DFT results

AM05 run on CoPd5HfGe4 (Amm2) (remark: doubtful: it includes the strain energy of another functional's geometry) finished: mixing energy relative to Co6HfGe4 and Pd6HfGe4 in the P-6m2 structure = 10.30 meV atom⁻¹